Calculated properties

NiAs-type AuSn(11-20) surface, thickness t = 6.5 Å; PET-OMat-S (machine-learned potential); γ_surf: 0.61 J m⁻²
rhombohedral platinum telluride PtTe [R-3m, No. 166], two-dimensional crystal, 3-layer; r2SCAN+D3(BJ); E_vac − EF: 4.70 eV
TiSiO4 [P2], Sb substituting for Si (site 2 of 2), 1 in 6; r²SCAN; M_tot per cell: 1 μ_B; highest spin magnetic moment among all atomic sites: 0.230 μ_B
NbWS4 [Cm], sheet, 1 layer; rev-vdW-DF2; formation energy per atom: -1.01 eV atom⁻¹